Relaxed structures from a DFT study of these cases:
- a Ga vacancy with added 3 H near the interface of amorphous HfO2 on amorphous InGa3Zn2O8
- a Ga vacancy near the interface of amorphous HfO2 on amorphous InGa3Zn2O8

They can include metastable forms and reference structures, such as a clean host or a free molecule. Learned potentials proposed many of the starting structures, and made any amorphous part.

A periodic cell (Ga29H3Hf40In10O160Zn20, charge +5, net moment 1 μB), relaxed in r2SCAN:
262
Lattice="11 0 0 0 11 0 0 0 25.96" pbc="T T T"
O 6.373 8.394 0.03
Ga 0.882 4.843 0.222
O 0.602 1.318 0.365
Ga 1.829 9.316 0.513
O 4.54 5.745 0.735
O 4.319 10.994 0.654
O 0.566 8.007 0.837
Zn 4.726 1.917 0.94
O 3.476 8.45 0.905
O 10.256 5.817 0.99
In 9.726 2.406 1.061
O 7.604 9.994 1.288
Zn 7.198 0.875 1.696
O 1.841 5.507 1.712
O 7.216 5.827 1.659
Zn 7.093 7.875 1.764
In 9.83 9.806 1.796
O 1.046 10.341 1.885
Ga 1.406 1.306 2.086
O 6.191 2.601 2.128
Zn 5.715 4.569 2.05
Ga 4.538 9.768 2.066
O 3.158 2.036 2.166
Ga 0.52 6.755 2.303
O 9 7.872 2.255
O 9.298 0.781 2.429
O 0.593 3.045 2.394
In 3.483 6.775 2.437
Ga 8.909 5.479 2.481
O 8.875 3.617 2.563
Zn 2.641 3.846 2.713
O 5.283 8.072 2.822
O 5.804 0.064 2.995
O 1.702 7.841 3.223
O 4.265 4.907 3.368
O 3.374 10.153 3.442
Zn 7.502 2.814 3.634
O 10.55 5.789 3.577
Ga 1.532 9.677 3.649
Zn 4.063 1.015 3.66
Ga 0.208 4.075 3.913
O 1.144 0.74 3.974
O 10.341 9.589 4.045
O 8.087 6.015 4.169
In 10.072 0.833 4.433
In 9.034 7.871 4.393
Ga 6.769 10.633 4.483
O 1.922 4.348 4.598
Ga 5.487 7.858 4.676
O 7.128 8.867 4.7
O 3.549 6.957 4.834
O 8.029 0.989 4.914
O 10.287 2.969 5.06
O 6.544 3.54 5.079
Ga 3.526 5.095 5.136
O 3.642 1.834 5.297
Ga 7.192 5.165 5.487
O 1.728 9.531 5.583
O 5.908 6.436 5.741
O 5.943 0.219 6.019
In 1.881 0.953 5.955
Ga 2.825 8.149 6.012
Zn 5.046 2.798 6.112
O 9.807 7.748 6.329
O 4.615 8.741 6.334
Zn 10.883 9.321 6.267
O 10.742 0.251 6.456
Ga 7.55 1.081 6.771
Ga 10.502 3.292 6.841
O 4.066 4.469 6.81
Ga 4.79 10.399 7.146
O 8.005 5.146 7.172
O 1.011 2.344 7.375
Zn 5.71 7.314 7.395
O 6.33 2.281 7.538
O 3.139 0.155 7.56
O 9.105 2.243 7.582
O 10.556 4.948 7.599
Ga 9.074 6.614 7.58
O 2.105 7.508 7.582
O 8.377 10.709 7.82
Zn 1.028 5.991 7.859
Ga 10.035 0.559 8.223
O 7.467 7.592 8.259
Zn 2.312 2.468 8.618
In 7.679 3.596 8.574
Ga 4.303 4.747 8.664
O 5.824 10.296 8.662
Ga 7.507 9.377 8.843
O 0.426 10.086 8.758
O 4.587 6.739 8.859
O 10.316 7.167 8.959
Ga 2.244 10.495 9.037
Zn 5.55 1.464 9.123
O 3.957 2.956 9.268
Ga 2.87 7.468 9.329
O 2.441 5.476 9.357
O 6.052 4.652 9.504
H 10.18 6.522 9.673
O 3.439 9.243 9.661
H 10.952 3.929 9.904
Ga 10.769 8.823 9.978
O 2.023 1.022 10.08
O 9.898 1.031 10.087
O 7.182 2.079 10.064
In 6.312 6.611 10.223
O 8.944 9.251 10.177
O 8.997 5.472 10.433
O 8.728 4.04 10.504
O 1.34 7.829 10.467
O 6.483 8.729 10.516
O 4.956 0.671 10.744
O 0.471 3.743 10.701
Ga 4.934 9.843 10.687
Ga 8.289 0.978 11.005
Ga 1.867 4.949 11.031
Zn 0.506 0.508 11.14
In 3.555 1.978 11.326
O 8.119 6.134 11.324
Zn 6.93 3.404 11.549
Ga 7.94 8.986 11.726
O 3.193 3.957 11.798
O 4.98 6.595 11.848
O 0.127 9.625 11.796
O 7.681 10.745 12.24
In 10.097 3.044 12.267
O 1.577 6.091 12.411
Ga 1.106 8.02 12.363
O 8.213 2.139 12.536
O 4.719 9.465 12.456
Ga 4.513 5.013 12.55
O 0 1.25 12.849
H 8.721 5.312 12.806
O 5.729 3.72 12.941
O 2.855 0.952 12.96
Zn 5.703 7.967 13.158
O 7.646 7.968 13.153
O 9.308 4.723 13.339
O 10.59 7.447 13.385
Zn 10.36 10.361 13.439
O 0.724 3.585 13.631
Zn 3.472 10.189 13.641
O 2.305 8.445 13.734
Hf 0.266 5.558 13.914
Hf 7.401 0.841 14.146
Hf 1.618 1.817 14.245
O 4.13 5.36 14.34
Zn 9.003 7.607 14.504
O 8.905 10.678 14.745
O 5.741 1.893 14.95
Hf 3.275 7.128 14.878
O 5.08 7.95 14.984
O 0.517 10.712 14.952
O 8.65 2.201 15.22
Hf 5.174 3.809 15.184
O 1.646 5.878 15.29
O 6.195 10.501 15.273
O 3.097 2.823 15.405
O 6.955 4.892 15.495
O 3.1 10.684 15.492
O 10.004 5.819 15.568
Hf 8.765 4.185 15.733
O 0.709 1.865 16.032
Hf 9.992 0.84 16.116
O 8.055 7.883 16.117
Hf 4.731 0.606 16.335
Hf 1.382 9.552 16.399
Hf 6.281 8.811 16.462
O 2.737 7.914 16.633
O 10.965 7.998 16.721
O 10.985 4.012 16.998
Hf 0.582 6.053 17.055
Hf 1.934 3.003 17.237
O 5.219 4.024 17.164
O 10.39 10.349 17.462
O 8.376 4.285 17.627
O 5.484 7.263 17.625
O 6.093 1.253 17.697
O 4.911 9.883 17.663
Hf 9.173 8.455 17.803
O 3.547 1.791 17.86
O 9.527 1.766 17.881
Hf 6.736 5.623 17.855
O 7.566 9.714 17.942
O 2.161 4.917 17.969
O 2.187 10.156 18.021
Hf 3.67 8.177 18.506
O 1.1 1.856 18.713
O 8.216 6.837 18.658
Hf 5.303 2.83 18.871
Hf 10.088 3.615 18.863
O 10.73 5.782 18.876
O 1.691 7.613 19.066
Hf 6.562 0.043 19.318
Hf 10.18 0.423 19.277
Hf 2.728 0.556 19.427
O 6.096 4.772 19.478
O 10.132 8.46 19.585
O 3.843 6.474 19.665
O 6.989 2.118 19.867
Hf 1.797 5.696 19.931
O 4.704 0.983 20.024
O 3.443 9.486 20.106
O 8.844 4.507 20.163
O 8.473 10.834 20.162
O 0.719 3.971 20.301
O 0.841 10.795 20.251
O 9.908 2.094 20.45
O 4.175 3.462 20.446
Hf 9.464 6.459 20.448
Hf 0.939 8.789 20.609
O 6.231 9.794 20.965
O 2.398 1.647 21.201
Hf 4.734 5.346 21.202
Hf 7.677 3.302 21.336
O 0.403 6.788 21.289
O 8.101 7.679 21.326
Hf 0.591 2.364 21.533
O 2.666 5.613 21.753
Hf 8.183 9.621 21.83
Hf 4.449 9.075 21.89
O 6.635 4.907 22.003
O 5.335 7.196 22.017
O 10.328 9.47 21.981
Hf 4.237 2.053 22.055
O 2.328 8.442 22.15
O 9.133 5.624 22.405
O 6.251 2.181 22.527
O 4.253 10.992 22.536
O 4.247 4.008 22.918
Hf 7.265 6.66 22.927
O 8.726 2.816 22.987
O 0.495 3.521 23.144
Hf 1.65 6.772 23.101
O 0.45 0.965 23.23
O 7.252 8.698 23.502
O 8.72 10.773 23.508
Hf 10.727 10.177 23.789
Hf 9.666 4.405 23.918
O 0.345 8.206 24.002
O 4.335 8.939 24.037
O 3.193 1.744 24.056
Hf 7.107 2.195 24.403
O 3.137 6.388 24.425
O 5.83 5.977 24.47
O 0.339 5.801 24.555
Hf 3.928 10.877 24.557
O 6.079 0.321 24.658
Hf 1.275 2.205 24.662
O 8.547 6.462 24.682
Hf 4.143 4.488 24.81
O 1.918 10.284 24.931
Hf 7.521 9.992 25.096
O 8.092 3.847 25.162
Hf 4.67 7.456 25.344
O 5.445 3.022 25.4
Hf 10.197 7.352 25.42
O 10.701 3.497 25.545
O 2.349 3.831 25.509
O 9.617 9.421 25.551
Zn 7.217 5.428 25.769
O 8.178 1.198 25.924

A periodic cell (Ga29H3Hf40In10O160Zn20, charge +5, net moment 1 μB), relaxed in r2SCAN:
262
Lattice="11 0 0 0 11 0 0 0 25.96" pbc="T T T"
O 6.389 8.434 0.021
Ga 0.902 4.857 0.207
O 0.661 1.346 0.369
Ga 1.853 9.332 0.505
O 4.337 0.015 0.647
O 4.565 5.77 0.716
O 0.592 8.015 0.846
O 3.499 8.473 0.893
Zn 4.754 1.93 0.973
O 10.28 5.807 0.984
In 9.779 2.405 1.08
O 7.608 10.048 1.267
O 7.241 5.803 1.633
Zn 7.225 0.912 1.715
O 1.869 5.497 1.699
Zn 7.077 7.843 1.749
In 9.855 9.813 1.782
O 1.082 10.355 1.877
Ga 1.441 1.3 2.119
O 6.222 2.619 2.139
Zn 5.749 4.581 2.073
Ga 4.564 9.792 2.074
O 3.187 2.043 2.203
O 8.998 7.876 2.156
Ga 0.55 6.738 2.307
O 9.32 0.777 2.426
O 0.607 3.026 2.426
In 3.513 6.783 2.43
Ga 8.932 5.43 2.46
O 8.893 3.578 2.589
Zn 2.671 3.859 2.722
O 5.296 8.074 2.815
O 5.8 0.093 3.019
O 1.743 7.817 3.218
O 4.296 4.928 3.368
O 3.385 10.145 3.445
O 10.57 5.76 3.564
Ga 1.544 9.655 3.643
Zn 4.035 1.006 3.726
Zn 7.503 2.809 3.687
O 1.171 0.71 4.008
Ga 0.251 4.065 3.954
O 10.375 9.547 3.96
O 8.078 5.991 4.101
In 8.995 7.863 4.289
In 10.085 0.815 4.438
Ga 6.773 10.659 4.506
O 1.972 4.361 4.594
O 7.133 8.887 4.642
Ga 5.507 7.861 4.685
O 8.032 1.012 4.927
O 3.607 6.972 4.862
O 10.406 2.94 5.138
O 6.567 3.573 5.13
Ga 3.563 5.113 5.154
O 3.634 1.768 5.396
Ga 7.288 5.179 5.514
O 1.721 9.476 5.581
O 6.03 6.477 5.766
In 1.887 0.804 6.04
O 6.004 0.164 6.098
Ga 2.852 8.135 6.069
Zn 5.035 2.812 6.155
O 9.719 7.716 6.202
Zn 10.84 9.224 6.169
O 10.651 0.107 6.393
O 4.643 8.742 6.351
Ga 7.576 1.065 6.836
O 4.127 4.516 6.82
Ga 10.597 3.149 6.933
O 8.244 5.168 7.151
Ga 4.837 10.37 7.224
Zn 5.662 7.301 7.409
O 3.148 0.004 7.599
O 0.842 1.879 7.631
O 9.079 2.206 7.554
O 6.319 2.285 7.556
Ga 8.949 6.833 7.626
O 2.146 7.487 7.633
O 8.397 10.712 7.928
O 0.017 4.483 8.037
Zn 0.867 6.111 8.016
Ga 10.134 0.563 8.218
O 7.395 7.653 8.299
In 7.722 3.612 8.525
Ga 4.257 4.719 8.708
O 10.351 7.158 8.735
O 5.808 10.291 8.783
Zn 1.994 2.539 8.937
O 4.646 6.739 8.901
Ga 7.504 9.41 8.946
O 0.418 10.099 8.881
Ga 2.258 10.448 9.102
Zn 5.437 1.606 9.178
O 3.818 2.931 9.236
Ga 2.917 7.433 9.38
H 0.26 4.065 9.541
O 6.067 4.616 9.519
O 2.566 5.516 9.503
Ga 10.714 8.598 9.798
O 3.441 9.206 9.779
O 7.187 2.069 10.005
O 9.867 1.073 10.117
O 2 0.915 10.216
O 8.973 9.16 10.242
In 6.318 6.58 10.28
O 0.653 3.703 10.422
O 9.088 5.502 10.385
O 8.758 4.069 10.467
O 1.305 7.812 10.468
O 6.489 8.692 10.622
Ga 4.965 9.87 10.723
O 4.981 0.719 10.838
Ga 8.222 0.925 10.99
Zn 0.405 0.23 11.1
Ga 1.973 4.86 11.126
O 8.229 6.181 11.294
Zn 6.961 3.413 11.42
In 3.46 1.864 11.465
O 3.379 3.894 11.818
Ga 7.979 8.906 11.806
In 10.123 2.941 11.885
O 4.981 6.594 11.92
O 0.048 9.51 12.026
O 7.62 10.672 12.208
H 9.74 6.869 12.298
Ga 1.117 7.969 12.322
O 8.149 2.092 12.503
O 1.83 6.089 12.51
O 4.654 9.5 12.502
Ga 4.58 4.998 12.637
O 10.841 1.172 12.707
O 6.029 3.923 12.935
O 10.468 7.017 12.933
H 8.706 4.906 13.023
O 2.667 0.913 13.089
O 0.915 3.556 13.136
Zn 5.666 8.014 13.173
O 7.639 7.883 13.253
O 9.472 4.408 13.352
Zn 10.211 10.432 13.486
Zn 3.355 10.158 13.672
Hf 0.388 5.343 13.824
O 2.135 8.386 13.855
Hf 7.164 0.883 14.058
Hf 1.254 1.792 14.201
O 4.315 5.247 14.491
Zn 8.419 6.838 14.698
O 8.716 10.741 14.684
O 5.383 1.941 14.812
Hf 3.251 7.029 14.888
O 5.02 7.937 15.009
O 0.415 0.011 15.129
Hf 5.791 3.938 15.061
O 10.532 2.45 15.241
O 7.447 5.07 15.231
O 1.691 5.709 15.285
O 6.051 10.555 15.277
O 7.986 2.204 15.374
O 10.11 5.789 15.459
O 2.418 2.579 15.607
O 3.072 10.536 15.56
Hf 9.149 3.953 15.813
Hf 9.648 0.885 16.079
Hf 4.619 0.689 16.304
O 7.889 7.729 16.311
Hf 1.344 9.612 16.384
Hf 6.191 8.87 16.495
O 2.613 7.799 16.634
O 10.912 8.05 16.686
O 5.563 4.093 17.043
Hf 0.675 6.178 17.044
O 0.07 4.055 17.068
Hf 1.945 3.133 17.409
O 10.298 10.409 17.431
O 6.047 1.269 17.644
O 8.468 4.403 17.603
O 5.436 7.309 17.66
O 4.848 9.908 17.706
O 9.454 1.886 17.85
Hf 9.159 8.52 17.804
O 3.585 1.923 17.917
Hf 6.852 5.766 17.874
O 7.547 9.799 17.87
O 2.265 5.061 17.987
O 2.142 10.123 18.032
O 1.04 1.716 18.518
Hf 3.634 8.2 18.495
Hf 5.381 2.922 18.804
O 8.246 6.931 18.779
Hf 10.064 3.696 18.899
O 10.755 5.833 18.858
O 1.666 7.647 19.06
Hf 10.226 0.491 19.209
Hf 6.572 0.102 19.296
Hf 2.776 0.547 19.417
O 6.111 4.893 19.445
O 10.157 8.535 19.567
O 3.829 6.562 19.726
O 7.018 2.193 19.81
O 4.742 1.011 20.015
Hf 1.808 5.75 19.954
O 3.404 9.534 20.11
O 8.501 10.888 20.121
O 0.819 3.926 20.174
O 8.857 4.583 20.2
O 0.848 10.872 20.269
O 9.939 2.152 20.421
O 4.266 3.506 20.416
Hf 9.498 6.536 20.472
Hf 0.958 8.857 20.611
O 6.25 9.835 20.935
O 2.431 1.712 21.113
Hf 4.758 5.391 21.207
Hf 7.679 3.342 21.344
O 0.431 6.832 21.29
O 8.141 7.745 21.351
Hf 0.609 2.366 21.532
O 2.671 5.619 21.772
Hf 8.205 9.69 21.814
Hf 4.467 9.107 21.882
Hf 4.273 2.085 22.02
O 6.664 4.953 21.998
O 5.365 7.24 22.016
O 10.359 9.501 21.98
O 2.346 8.474 22.151
O 9.163 5.687 22.425
O 4.269 0.026 22.515
O 6.281 2.203 22.503
O 4.283 4.032 22.905
Hf 7.29 6.719 22.936
O 8.755 2.848 22.962
O 0.514 3.551 23.109
Hf 1.668 6.806 23.113
O 0.489 0.988 23.206
O 7.258 8.76 23.485
O 8.753 10.816 23.5
Hf 10.758 10.197 23.793
Hf 9.69 4.434 23.91
O 3.208 1.769 24.021
O 0.354 8.226 24.012
O 4.352 8.975 24.021
Hf 7.126 2.225 24.404
O 3.154 6.42 24.422
O 5.841 6.013 24.451
Hf 3.95 10.912 24.549
O 6.096 0.356 24.642
O 0.348 5.824 24.554
Hf 1.302 2.227 24.657
O 8.547 6.523 24.695
Hf 4.171 4.517 24.804
O 1.935 10.305 24.918
O 8.103 3.888 25.125
Hf 7.542 10.032 25.089
Hf 4.688 7.494 25.34
O 5.46 3.04 25.401
Hf 10.206 7.376 25.444
O 10.717 3.503 25.531
O 2.369 3.855 25.48
O 9.642 9.456 25.544
Zn 7.217 5.453 25.746
O 8.202 1.239 25.915

A periodic cell (Ga29H3Hf40In10O160Zn20, charge +5, net moment 1 μB), relaxed in r2SCAN:
262
Lattice="11 0 0 0 11 0 0 0 25.96" pbc="T T T"
O 6.395 8.429 0.017
Ga 0.916 4.85 0.202
O 0.649 1.318 0.344
Ga 1.861 9.337 0.513
O 4.347 10.978 0.633
O 4.585 5.748 0.706
Zn 4.779 1.894 0.945
O 0.568 8.05 0.855
O 3.496 8.445 0.877
In 9.787 2.386 1.048
O 10.306 5.822 0.967
O 7.657 9.989 1.291
Zn 7.256 0.863 1.706
O 1.884 5.495 1.688
O 7.255 5.819 1.657
Zn 7.118 7.867 1.743
In 9.874 9.785 1.801
O 1.1 10.358 1.898
Zn 5.776 4.548 2.032
Ga 4.568 9.746 2.048
Ga 1.442 1.286 2.1
O 6.251 2.58 2.109
O 3.198 2.003 2.153
O 9.02 7.837 2.234
Ga 0.568 6.747 2.296
O 9.332 0.777 2.424
O 0.637 3.017 2.381
In 3.524 6.744 2.413
O 8.916 3.61 2.507
Ga 8.964 5.47 2.465
Zn 2.691 3.819 2.683
O 5.305 8.043 2.781
O 5.827 0.045 2.978
O 1.756 7.831 3.189
O 4.327 4.85 3.329
O 3.419 10.098 3.449
Zn 7.585 2.795 3.601
O 10.617 5.75 3.55
Zn 4.057 0.959 3.656
Ga 1.567 9.66 3.674
Ga 0.271 4.046 3.914
O 1.205 0.71 4.027
O 10.358 9.575 3.993
O 8.169 5.949 4.17
In 10.114 0.775 4.45
In 9.023 7.862 4.368
Ga 6.771 10.592 4.472
O 2.003 4.269 4.569
Ga 5.479 7.809 4.642
O 7.107 8.822 4.664
O 3.585 6.883 4.774
O 8.06 0.894 4.937
O 10.327 2.911 5.018
O 6.678 3.437 5.106
Ga 3.607 5.023 5.113
O 3.688 1.775 5.295
Ga 7.259 5.1 5.475
O 5.936 6.347 5.638
O 1.704 9.393 5.575
O 5.939 0.142 6.027
In 1.908 1.043 6.038
Ga 2.814 8.027 5.973
Zn 5.127 2.699 6.053
O 9.673 7.809 6.305
O 4.631 8.615 6.345
Zn 10.896 9.262 6.307
O 10.779 0.214 6.491
Ga 7.533 1.016 6.774
Ga 10.532 3.274 6.799
O 4.234 4.383 6.753
Ga 4.76 10.298 7.114
O 7.929 5.153 7.229
O 10.563 5.013 7.296
Zn 5.841 7.169 7.318
O 1.037 2.401 7.414
O 9.127 2.193 7.535
Ga 9.195 6.509 7.543
O 2.186 7.318 7.538
O 3.088 10.974 7.515
O 6.312 2.216 7.576
O 8.334 10.67 7.869
Ga 10.012 0.511 8.231
Zn 0.877 5.962 8.228
O 7.428 7.558 8.356
In 7.772 3.495 8.553
Ga 4.557 4.454 8.591
O 5.731 10.246 8.688
O 4.731 6.425 8.773
O 10.355 7.11 8.837
O 0.343 10.003 8.783
Ga 7.418 9.353 8.891
Ga 2.182 10.389 8.996
Zn 1.762 2.717 9.1
Ga 3.168 7.328 9.102
Zn 5.516 1.361 9.161
O 3.746 2.926 9.252
O 6.182 4.481 9.615
O 3.352 9.075 9.664
O 2.153 5.919 9.785
Ga 10.514 8.635 9.763
O 7.196 1.953 10.028
O 1.935 0.845 10.115
O 9.89 0.997 10.095
In 6.458 6.54 10.201
O 8.85 9.263 10.253
O 9.179 5.432 10.37
H 1.259 7.1 10.447
O 8.824 4.002 10.467
O 0.829 3.62 10.573
O 6.398 8.7 10.593
Ga 4.825 9.777 10.709
O 4.844 0.614 10.796
O 0.984 7.998 10.753
Ga 8.285 0.894 11.046
Zn 0.435 0.251 11.171
In 3.392 1.932 11.315
Ga 1.946 4.872 11.339
O 8.327 6.146 11.259
Zn 7.008 3.368 11.414
O 3.467 3.964 11.804
O 5.096 6.554 11.812
Ga 7.857 8.972 11.823
In 10.224 3.03 11.881
O 10.874 9.651 12.187
O 7.523 10.717 12.267
H 9.687 6.881 12.369
O 4.395 9.314 12.437
O 8.235 2.097 12.509
Ga 4.716 4.998 12.611
Ga 0.871 8.14 12.619
O 10.891 1.275 12.726
O 1.806 6.246 12.683
O 2.682 1.027 13.023
O 6.155 3.928 12.972
H 8.726 4.904 13.057
O 10.317 7.063 13.1
Zn 5.597 7.957 13.143
O 1.002 3.659 13.249
O 7.562 7.865 13.202
O 9.502 4.432 13.399
Zn 3.406 10.301 13.647
Zn 10.117 10.635 13.577
Hf 0.385 5.396 13.943
Hf 7.14 0.992 14.091
O 1.893 8.502 14.134
Hf 1.297 1.851 14.238
O 4.363 5.296 14.443
Zn 8.447 6.914 14.681
O 5.376 2.008 14.832
Hf 3.199 7.031 14.842
O 8.653 10.844 14.771
O 4.948 7.983 14.978
Hf 5.829 3.999 15.089
O 0.405 0.092 15.18
O 6.011 10.612 15.241
O 10.548 2.518 15.265
O 7.452 5.18 15.322
O 7.964 2.333 15.387
O 1.723 5.684 15.387
O 10.128 5.849 15.548
O 3.082 10.624 15.501
O 2.478 2.583 15.65
Hf 9.166 4.025 15.865
Hf 9.647 0.967 16.129
O 7.923 7.883 16.236
Hf 4.599 0.76 16.314
Hf 1.389 9.603 16.272
Hf 6.169 8.92 16.458
O 2.643 7.774 16.633
O 10.935 8.109 16.706
O 0.09 4.092 17.114
O 5.553 4.107 17.057
Hf 0.729 6.261 17.129
Hf 1.944 3.161 17.436
O 10.194 10.46 17.459
O 6.051 1.285 17.647
O 5.456 7.335 17.629
O 8.467 4.42 17.651
O 4.807 9.932 17.668
Hf 9.142 8.575 17.793
O 3.586 1.94 17.943
O 9.447 1.943 17.887
Hf 6.85 5.781 17.878
O 7.481 9.798 17.904
O 2.304 5.065 18.044
O 2.128 10.129 17.966
O 1.035 1.728 18.528
Hf 3.644 8.206 18.472
O 8.257 6.953 18.741
Hf 5.383 2.934 18.816
Hf 10.075 3.724 18.931
O 10.768 5.839 18.893
O 1.662 7.621 19.022
Hf 10.225 0.513 19.225
Hf 6.569 0.113 19.31
Hf 2.77 0.532 19.394
O 6.107 4.913 19.45
O 10.163 8.537 19.564
O 7.021 2.205 19.814
O 3.851 6.605 19.753
O 4.744 1.01 20.016
Hf 1.829 5.747 19.984
O 3.383 9.536 20.086
O 8.501 10.901 20.131
O 0.839 3.93 20.195
O 8.859 4.608 20.226
O 0.851 10.867 20.257
O 9.937 2.172 20.448
O 4.269 3.513 20.422
Hf 9.505 6.56 20.471
Hf 0.964 8.853 20.59
O 6.25 9.832 20.937
O 2.442 1.698 21.102
Hf 4.783 5.396 21.213
Hf 7.697 3.334 21.349
O 0.447 6.839 21.294
O 8.129 7.747 21.34
Hf 0.628 2.362 21.535
O 2.696 5.619 21.79
Hf 8.208 9.69 21.814
Hf 4.463 9.094 21.866
Hf 4.282 2.075 22.011
O 6.685 4.949 22.003
O 5.382 7.237 22.034
O 10.366 9.497 21.975
O 2.357 8.474 22.135
O 9.188 5.713 22.442
O 4.272 0.011 22.504
O 6.295 2.191 22.501
O 4.304 4.023 22.903
Hf 7.308 6.716 22.945
O 8.769 2.847 22.971
O 0.532 3.545 23.111
Hf 1.687 6.813 23.114
O 0.505 0.982 23.2
O 7.288 8.754 23.495
O 8.762 10.818 23.497
Hf 10.766 10.198 23.789
Hf 9.702 4.433 23.91
O 3.222 1.759 24.014
O 0.381 8.232 24.006
O 4.363 8.96 24.006
Hf 7.141 2.214 24.401
O 3.167 6.408 24.424
O 0.369 5.822 24.543
O 5.862 6.001 24.455
Hf 3.961 10.896 24.535
O 6.105 0.344 24.641
Hf 1.316 2.219 24.652
O 8.557 6.521 24.712
Hf 4.185 4.504 24.8
O 1.949 10.3 24.92
O 8.115 3.882 25.128
Hf 7.561 10.025 25.097
Hf 4.701 7.481 25.329
O 5.474 3.027 25.395
Hf 10.228 7.373 25.423
O 10.735 3.502 25.521
O 2.384 3.843 25.48
O 9.652 9.447 25.537
Zn 7.238 5.448 25.765
O 8.212 1.209 25.902
